DFT results

Ti3W4 (R-3m)
functional: BEEF-vdW
formation energy per atom: 0.0 eV/atom

Fe2RuB3 (R32)
functional: DFT-PBEsol
formation energy per atom: -0.3 eV/atom

BaMg3 (P63/mmc)
functional: DFT-HSE06
remark: doubtful: it includes the strain energy of another functional's geometry
formation energy per atom: 0.0 eV/atom

ScMoO2 (R-3m)
functional: GAM
remark: doubtful: it includes the strain energy of another functional's geometry
formation energy per atom: -1.6 eV/atom

AuAlS2 (P2/c)
functional: r2SCAN+rVV10
formation energy per atom: -0.9 eV/atom

Hf2S3Se (P2_1/m), nanosheet, 1-layer
functional: PET-OMat-S (machine-learned potential)
remark: doubtful: it includes the strain energy of another functional's geometry
formation energy per atom: -1.5 eV/atom

K2SiAsP (Ima2)
functional: PBEsol+D3(BJ)
formation energy per atom: -0.5 eV/atom

Co2PtSi2 (P4/mbm)
functional: DFT (LDA)
remark: doubtful: it includes the strain energy of another functional's geometry
formation energy per atom: -0.6 eV/atom

Ni3Ga2Al (P-3m1)
functional: DFT-HSE06
remark: doubtful: it includes the strain energy of another functional's geometry
formation energy per atom: -0.5 eV/atom

TiNb2TaCo4Si4 (Pmm2)
functional: DFT-r2SCAN
remark: doubtful: it includes the strain energy of another functional's geometry
formation energy per atom: -0.3 eV/atom

Hf2WAl3 (R-3m)
functional: DFT-PBEsol
formation energy per atom: -0.3 eV/atom

MgCd3HgO5 (Cm)
functional: optPBE-vdW
formation energy per atom: -1.3 eV/atom

nickel germanide (NiGe) (P4/nmm)
functional: DFT-PBEsol
formation energy per atom: -0.3 eV/atom

MoPt3Pd3 (P6_3/m)
functional: DFT-PBEsol
formation energy per atom: -0.2 eV/atom

Au3Cu (P6_3/mmc)
functional: r2SCAN-L
remark: doubtful: it includes the strain energy of another functional's geometry
formation energy per atom: 0.0 eV/atom
experimental value: Au3Cu (phase not stated): formation enthalpy -16.1 kJ/mol (298 K)

OsGa2 (Fddd)
functional: DFT-HSE06
remark: doubtful: it includes the strain energy of another functional's geometry
formation energy per atom: -0.3 eV/atom

HfPtSe3Te (Cm)
functional: vdW-DF2
remark: doubtful: it includes the strain energy of another functional's geometry
formation energy per atom: -0.6 eV/atom

Y6RuGa2 (P-62m)
functional: DFT-HSE06
remark: doubtful: it includes the strain energy of another functional's geometry
formation energy per atom: -0.5 eV/atom

In3Ga3PAs5 (P1)
functional: DFT-r2SCAN
formation energy per atom: -0.4 eV/atom

Ta2NbV3Ge4 (Amm2)
functional: DFT-PBEsol
formation energy per atom: -0.3 eV/atom

CsFeI3 (C2/m)
functional: SCAN+rVV10
remark: doubtful: it includes the strain energy of another functional's geometry
formation energy per atom: -1.1 eV/atom

WMoSe2Te2 (Cm)
functional: MS2
remark: doubtful: it includes the strain energy of another functional's geometry
formation energy per atom: -0.4 eV/atom

Hg3Zn2Te5 (Imm2)
functional: r2SCAN+D4
remark: doubtful: it includes the strain energy of another functional's geometry
formation energy per atom: -0.3 eV/atom

Ti6TaCo5 (Immm)
functional: PET-OMat-S (machine-learned potential)
formation energy per atom: -0.3 eV/atom